Calculated properties

Q: What does r²SCAN ΔSCF give for a Zn atom (neighbours O at 1.92, 1.97 and 2.14 Å; H at 1.61 Å; nearest metal Ga at 2.97 Å; 1.61 Å from the defect) at an O vacancy holding one H (charge -1; as H on metal; the missing O was bonded to 1 In, 1 Ga and 1 Zn; nearest metals Ga at 1.5 Å, Zn at 1.9 Å, In at 2.0 Å, Zn at 3.4 Å and Zn at 3.7 Å) in In-Ga-Zn oxide (amorphous, 2:1:2 metal atomic ratio) (remark: not checked against measurements; a learned potential made the glass; it may ionize in a larger cell; metals trap two of the electrons, and in HSE06 such forms are almost never as stable as charge +1; without the cell's charged background, about 0.2 eV higher per unit of positive charge)?
A: The ΔBE(Zn 2p) relative to the Zn mean in the defect-free film is 0.31 eV.